An O atom (bonded to 1 In, 2 Ga and 1 Zn; 3.46 Å from the defect) at interstitial H (charge -1; as H on metal; nearest metals In at 1.7 Å, Ga at 2.9 Å, In at 2.9 Å, Ga at 3.4 Å and Ga at 3.5 Å) in amorphous InGaZnO4 of low density (5.53 g/cm³) was studied in LAK on r²SCAN geometries (remark: such values missed their lab check; a learned potential made the glass; usually not the lowest form at this charge; includes a lasting rearrangement of the glass), where its electric quadrupole coupling constant C_Q of the O-17 nucleus equals -2.18 MHz.
An O atom (bonded to 1 In, 1 Ga and 2 Zn at 1.94 to 2.19 Å) (the lower in coupling of 2 such) in amorphous indium gallium zinc oxide with an atomic ratio of In:Ga:Zn = 1:3:2 (quenched structure 3, no defects) was studied in DFT (r2SCAN) (remark: such values missed their lab check; a learned potential made the glass), where its electric quadrupole coupling constant C_Q of the O-17 nucleus equals 1.45 MHz and its asymmetry parameter η of the electric field gradient tensor equals 0.78.
An O atom (bonded to 2 In and 1 Zn; 2.79 Å from the defect) at an O vacancy holding one H (charge -1; as H on metal; the missing O was bonded to 1 In, 1 Ga and 1 Zn; nearest metals Ga at 1.9 Å, Zn at 1.9 Å, In at 2.2 Å, In at 3.5 Å and Ga at 3.5 Å) in amorphous indium gallium zinc oxide with an atomic ratio of In:Ga:Zn = 2:1:2 was studied in LAK on r²SCAN geometries (remark: such values missed their lab check; a learned potential made the glass; it may ionize in a larger cell; metals trap two of the electrons, and in HSE06 such forms are almost never as stable as charge +1), where its electric quadrupole coupling constant C_Q of the O-17 nucleus equals 4.52 MHz.
An O atom (bonded to 2 In and 2 Zn at 2.00 to 2.19 Å) in amorphous indium gallium zinc oxide with an atomic ratio of In:Ga:Zn = 2:1:1 (quenched structure 4, no defects) was studied in r²SCAN with semicore states (remark: such values missed their lab check; a learned potential made the glass), where its electric quadrupole coupling constant C_Q of the O-17 nucleus equals 3.01 MHz.
Within DFT (r2SCAN), an O atom (bonded to 3 In and 1 Zn; to 2 In and 2 Zn without the defect; 2.68 Å from the defect) at an O vacancy holding one H (charge -1; as H on metal; the missing O was bonded to 2 In and 1 Zn; nearest metals In at 1.6 Å, In at 1.8 Å, Zn at 2.3 Å, In at 3.2 Å and In at 3.3 Å) in non-crystalline In-Zn oxide of metal composition In:Zn = 1:1 (remark: such values missed their lab check; a learned potential made the glass; the structure isn't a minimum in HSE06; it may ionize in a larger cell; metals trap two of the electrons, and in HSE06 such forms are almost never as stable as charge +1) is found to have an electric quadrupole coupling constant C_Q of the O-17 nucleus of 2.46 MHz and an asymmetry parameter η of the electric field gradient tensor of 0.63.
An O atom (bonded to 3 In at 2.05 to 2.14 Å) in non-crystalline In-Zn oxide of metal composition In:Zn = 5:1 (quenched structure 2, no defects) was studied in r²SCAN with semicore states (remark: such values missed their lab check; a learned potential made the glass), where its electric quadrupole coupling constant C_Q of the O-17 nucleus equals 5.13 MHz.
Within LAK on r²SCAN geometries, an O atom (bonded to 2 In and 2 Ga at 1.89 to 2.36 Å) in amorphous indium gallium zinc oxide with an atomic ratio of In:Ga:Zn = 2:2:1 (quenched structure 2, no defects) (remark: such values missed their lab check; a learned potential made the glass; the sign means little, as η is near 1) is found to have an electric quadrupole coupling constant C_Q of the O-17 nucleus of 2.84 MHz.
Within LAK on r²SCAN geometries, an O atom (bonded to 1 In and 3 Ga at 1.88 to 2.34 Å) in non-crystalline In-Ga oxide of metal composition In:Ga = 1:1 (quenched structure 3, no defects) (remark: such values missed their lab check; a learned potential made the glass; the sign means little, as η is near 1) is found to have an electric quadrupole coupling constant C_Q of the O-17 nucleus of -3.12 MHz.
Within HSE06 on r²SCAN geometries, an O atom (bonded to 2 In and 1 Zn at 1.93 to 2.17 Å) in amorphous indium gallium zinc oxide with an atomic ratio of In:Ga:Zn = 1:1:2 (quenched structure 2, no defects) (remark: such values missed their lab check; a learned potential made the glass) is found to have an electric quadrupole coupling constant C_Q of the O-17 nucleus of 6.54 MHz.
An O atom (bonded to 3 Ga at 1.84 to 1.93 Å) (the lower in coupling of 2 such) in amorphous Ga-Zn oxide (Ga:Zn = 5:1) (defect-free, quenched sample 2) was studied in DFT (r2SCAN) (remark: such values missed their lab check; a learned potential made the glass), where its electric quadrupole coupling constant C_Q of the O-17 nucleus equals 5.02 MHz and its asymmetry parameter η of the electric field gradient tensor equals 0.38.
Within DFT (r2SCAN), an O atom (bonded to 3 In and 1 Ga; 2.75 Å from the defect) at an O vacancy (charge 0; the missing O was bonded to 2 In and 1 Ga; nearest metals Ga at 1.6 Å, In at 2.2 Å, In at 2.6 Å, Ga at 3.0 Å and In at 3.6 Å) in non-crystalline In-Ga oxide of metal composition In:Ga = 3:1 (remark: such values missed their lab check; a learned potential made the glass; the sign means little, as η is near 1) is found to have an electric quadrupole coupling constant C_Q of the O-17 nucleus of 2.49 MHz and an asymmetry parameter η of the electric field gradient tensor of 0.98.
Within DFT (r2SCAN), an O atom (bonded to 2 Ga and 1 Zn at 1.84 to 1.98 Å) in non-crystalline Ga-Zn oxide of metal composition Ga:Zn = 1:1 (quenched structure 2, no defects) (remark: such values missed their lab check; a learned potential made the glass) is found to have an electric quadrupole coupling constant C_Q of the O-17 nucleus of 4.50 MHz and an asymmetry parameter η of the electric field gradient tensor of 0.17.
Within HSE06 on r²SCAN geometries, an O atom (bonded to 3 In; 2.82 Å from the defect) at an O vacancy holding two H (charge 0; as two H on metals; the missing O was bonded to 3 In; nearest metals In at 1.9 Å, In at 2.2 Å, In at 2.3 Å, Zn at 2.9 Å and Zn at 3.2 Å) in amorphous indium gallium zinc oxide with an atomic ratio of In:Ga:Zn = 4:2:3 (remark: such values missed their lab check; a learned potential made the glass; the sign means little, as η is near 1) is found to have an electric quadrupole coupling constant C_Q of the O-17 nucleus of 5.36 MHz.
An O atom (bonded to 3 Ga at 1.86 to 2.00 Å) in amorphous Ga2O3 (defect-free, quenched sample 4) was studied in DFT (r2SCAN) (remark: such values missed their lab check; a learned potential made the glass), where its electric quadrupole coupling constant C_Q of the O-17 nucleus equals 5.18 MHz and its asymmetry parameter η of the electric field gradient tensor equals 0.59.
Within LAK on r²SCAN geometries, an O atom (bonded to 1 In, 1 Ga and 1 Zn; 3.59 Å from the defect) at interstitial H (charge +1; as a hydroxyl; nearest metals Zn at 2.4 Å, In at 2.7 Å, In at 2.7 Å, In at 2.7 Å and Ga at 3.4 Å) in amorphous In-Ga-Zn oxide (In:Ga:Zn = 3:1:2) (remark: such values missed their lab check; a learned potential made the glass) is found to have an electric quadrupole coupling constant C_Q of the O-17 nucleus of 4.70 MHz.
Within LAK on r²SCAN geometries, an O atom (bonded to 4 Zn; 3.52 Å from the defect) at interstitial H (charge -1; as a hydroxyl; nearest metals Zn at 2.4 Å, Zn at 2.4 Å, Zn at 2.6 Å, Zn at 2.8 Å and Zn at 2.9 Å) in non-crystalline In-Zn oxide of metal composition In:Zn = 1:5 (remark: such values missed their lab check; a learned potential made the glass; it may ionize in a larger cell; metals trap two of the electrons, and in HSE06 such forms are almost never as stable as charge +1; includes a lasting rearrangement of the glass) is found to have an electric quadrupole coupling constant C_Q of the O-17 nucleus of 0.79 MHz.